DFT results

[SevenNet-l3i5 (machine-learned potential)] tetragonal Ni3AgAl4 (No. 123): atomic volume = 13 Å3/atom
[r²SCAN] BaSrFe4Se8 (P4/m) (remark: not the ground state): atomic volume = 25 Å3/atom
[r2SCAN+rVV10] Re3S3Se2Te (Cm): atomic volume = 20 Å3/atom
[MACE-MPA-0 (machine-learned potential)] cubic VCo (No. 221): atomic volume = 12 Å3/atom
[r²SCAN] monoclinic HfZr5N5 (No. 12): atomic volume = 13 Å3/atom
[PBEsol] orthorhombic YScPd (No. 62): atomic volume = 22 Å3/atom
[r²SCAN] orthorhombic La2Y2SnGeO (No. 63): atomic volume = 26 Å3/atom
[r²SCAN] orthorhombic TiVO4 (No. 19): atomic volume = 10 Å3/atom